Simulation summary

Crystal & Space group & System & expt. & Theory & Remark & Result \\
\hline
MgZn$_3$S$_2$Te$_2$ & P3m1, no. 156 & - & - & PBE0 & - & calculated electronic band gap 2.11 eV \\
GaSc$_4$Al$_2$N$_7$ & I4mm, no. 107 & - & - & GGA-PBE & - & hole effective mass (harmonic mean over directions) 0.356 m₀ \\
CuNiO$_2$ & Pmmm, no. 47 & - & - & GGA-PBE & - & mean atomic volume 9.4 Å³/atom \\
Au2CuSn & F-43m & at 1.5 GPa & - & GGA-PBEsol & - & mean density of states in a window of roughly ±0.2 eV centred on E$_F$ 0.254 states/eV per atom; Fermi velocity averaged over the Fermi surface 9.735 10⁵ m/s \\
NaO$_3$F & P2$_1$3, no. 198 & - & - & r²SCAN & - & hole effective mass (harmonic mean over directions) 5.948 m₀ \\
YSc$_2$InN$_4$ & R3m, no. 160 & (0001) in-plane biaxial strain of +0.75% & - & r²SCAN & doubtful & hole effective mass (harmonic mean over directions) 0.574 m₀ \\
stishovite (SiO2) & P42/mnm & - & - & GGA-PBEsol & doubtful & total-energy difference E − E_I$\bar{4}$m2 35.40 meV per atom \\
Gd$_3$SnC & Pm$\bar{3}$m, no. 221 & constrained to the Gd$_3$AlC lattice & - & GGA-PBE & - & maximum spin magnetic moment on a single atom 6.855 Bohr magnetons \\
CoRh$_2$ & Fm$\bar{3}$m, no. 225 & - & - & optB88-vdW & doubtful: it includes the strain energy of another functional's geometry & formation energy from the elements 0.50 eV atom⁻¹ \\
HfSiC2 & R3m & at 3 GPa & - & GGA-PBE & - & (V − V$_0$)/V$_0$ -1.784 % \\
NaGaSe$_2$ & - & sheet, constrained to the InGaSe$_2$ lattice & - & GGA-PBEsol & doubtful & E$_{vac}$ − E$_F$ 5.11 eV \\
SnAl$_2$ & P6$_2$22, no. 180 & - & - & GGA-PBEsol & without LO-TO splitting & top zone-centre optical mode 212 1/cm \\
Ga$_2$AlP$_3$ & P3m1, no. 156 & under uniaxial strain of +2.4% in the [1$\bar{1}$00] direction & - & GGA-PBEsol & - & a 3.920 angstrom; lattice constant c 9.405 angstrom; crystal density 3.495 g/cm³; mean nearest-neighbour (NN) spacing 2.364 angstrom; min. Ga–1NN distance 2.357 angstrom; longest center-to-vertex distance in the Ga coordination polyhedron 2.388 angstrom \\
σ-Ni2P2O7 & P21/c & +1% biaxial strain in the (001) plane & - & PET-OMat-S (machine-learned potential) & not the ground state & strain energy 1.248 meV per atom; half-trace of the in-plane stress tensor (compression negative) 1.823 GPa \\
WTa$_3$N$_4$ & P2/m, no. 10 & - & - & PET-OMat-S (machine-learned potential) & - & G$_{VRH}$ 209.3 GPa; Young's modulus E in the Hill approximation 521.8 GPa \\
CdTeMoO$_6$ & P$\bar{4}$2$_1$m, no. 113 & (001) in-plane biaxial strain of -2.4% & - & rev-vdW-DF2 & - & ε$_{zz}$ (z normal to the (001) plane) 1.811 % \\
SnPtS$_4$ & - & sheet, uniaxial strain of +3% parallel to the shortest primitive vector & - & BLYP & - & strain energy 7.792 meV per atom; σ$_{2D}$ (uniaxial, tensile positive) 2.143 N/m \\
CrFe$_3$O$_6$ & R3, no. 146 & - & - & PBE+U & - & a 5.096 angstrom; lattice constant c 13.86 angstrom \\
IrRh2NiAl4 & Pmm2 & - & - & LDA & - & mean density of states in a window of roughly ±0.2 eV centred on E$_F$ 0.405 states/eV per atom \\
Pd$_4$Al$_3$Ge & R3, no. 146 & - & - & SCAN & doubtful: it includes the strain energy of another functional's geometry & formation energy from the elements -0.92 eV atom⁻¹ \\
BeCd2ZnSe4 & Pm & +1.5% biaxial strain in the (100) plane, other dimensions held & - & mBJ & - & hole effective mass (harmonic mean over directions) 0.529 m₀ \\
InGaSSe & - & sheet & - & GGA-PBE & - & calculated electronic band gap 1.66 eV \\
CsInCl$_4$ & P4$_2$/nmc, no. 137 & external pressure of 8 GPa & - & GGA-PBE & - & CBM effective mass 0.45 m₀ \\
VS2 & P-3m1 & - & - & vdW-DF-C09 & - & mean atomic volume 16.3 Å³/atom \\
CeNO$_4$ & Cmcm, no. 63 & under uniaxial strain of -3% in the [100] direction & - & GGA-PBE & - & maximum spin magnetic moment on a single atom 0.540 Bohr magnetons; strain energy 3.498 meV per atom; tension-positive uniaxial stress -2.317 GPa \\
Fe$_3$Ni$_2$ & P4/mmm, no. 123 & (001) plane strained biaxially by +2%, remaining dimensions unchanged & - & GGA-PBEsol & - & mean nearest-neighbour (NN) spacing 2.491 angstrom; min. Fe–1NN distance 2.491 angstrom; longest center-to-vertex distance in the Fe coordination polyhedron 2.609 angstrom \\
Ga$_4$Se$_3$S & P3m1, no. 156 & - & - & PBE+D3(BJ) & - & calculated electronic band gap 0.92 eV \\
4H-silicon carbide & P6$_3$mc, no. 186 & P63mc starting geometry (form 1) & band gap 3.26 eV (4H, 300 K) & GFN1-xTB (tight binding) & - & calculated electronic band gap 2.42 eV \\
Mn$_4$AuZn$_3$ & P4/mmm, no. 123 & under uniaxial strain of -0.5% in the [100] direction & - & LDA (VWN) & - & mean density of states in a window of roughly ±0.2 eV centred on E$_F$ 0.731 states/eV per atom; spin polarization around the Fermi energy -33.90 %; maximum spin magnetic moment on a single atom 3.490 Bohr magnetons \\
rutile TiO2 & P42/mnm & +1.5% biaxial strain in the (001) plane, other dimensions held & unstrained TiO2 (anatase, I41/amd): hole mass 0.8 m_e & GGA-PBE & - & hole effective mass (harmonic mean over directions) 5.195 m₀; strain energy 6.090 meV per atom; half-trace of the in-plane stress tensor (compression negative) 5.813 GPa \\
RuNi$_2$Cd & Fm$\bar{3}$m, no. 225 & - & - & GGA-PBEsol & - & total magnetic moment per atom 0.53 μB per atom \\
calcite-type zinc carbonate & - & - & - & PBE0@PBE & - & calculated electronic band gap 6.45 eV \\